Crystal; Space group; Case; Method; Remark; Magnetization M [μB/atom]; expt.
Ni2In-type Fe₂Ge; -; -; HSE12; -; 2.01; -
Fe2CrCSn; P4/mmm; +1.5% uniaxial strain along [001]; HSE06; -; 1.93; -
monoclinic VSi₂I₆; C2/m; -; r²SCAN+rVV10; -; 0.33; -
L12 VPd₃; -; +1.5% uniaxial strain along [111]; r²SCAN+SOC; "not the ground state; doubtful"; 0.34; -
rhombohedral SrCoF₆; R-3m; -; HSE06; doubtful: a missing or small moment may come from starting with too little spin, or none; 0.12; -
tetragonal CoPt₂Pd₂; I4mm; -; HSE06; -; 0.67; -
VCr2S6; P-31m; -; r²SCAN+SOC; -; 0.58; -
orthorhombic Hf₂CrN₃; Immm; +1.5% biaxial strain in the (001) plane; r²SCAN+rVV10; -; 0.43; -
tetragonal Ti₃Pd₂Zn; P4mm; -; r2SCAN; -; 0.15; -
tetragonal Fr₂MoOI₅; I4mm; -1.5% uniaxial strain along [110]; PBEsol+U; not the ground state; 0.11; -
rhombohedral CaReF₆; R-3; +2% biaxial strain in the (11-20) plane; HSEsol; -; 0.38; -
tetragonal YCo₂P₂; I4/mmm; -2.4% biaxial strain in the (100) plane; PBEsol; -; 0.23; -
tetragonal CrCo₄; I4/m; -; PBEsol; doubtful; 0.69; -
MgCu2-type LaCo₂; -; -; optB88-vdW; -; 0.06; -
orthorhombic FeSi₂; Fmmm; -; r2SCAN; -; 0.00; -
triclinic AgO₂F₆; P-1; at 1 GPa; r²SCAN+rVV10; -; 0.11; -
CoPt; Pmma; -; LDA; -; 1.09; CoPt (tetragonal, P4/mmm): saturation moment per atom 1.18 μB (low temperature)
tetragonal InRh₂NiC; P4/mmm; on the lattice of MgRh2NiC; r2SCAN; -; 0.00; -
Fe3PtB2; Fmm2; on the lattice of Fe3NiB2; HISS; -; 1.34; -
cubic Mo₆RuCo; Pm-3; -; HISS; -; 0.56; -
orthorhombic FeO; Cmcm; -; PBEsol+SOC; -; 0.00; -
rhombohedral Ni₃O₈; R-3; -; PBEsol+SOC; not the ground state; 0.32; -
NbAgCo4; F-43m; -; r2SCAN; doubtful; 0.97; -
tetragonal RuTiAl; I4mm; +4.5% shear strain between [110] and [001]; vdW-DF2; -; 0.10; -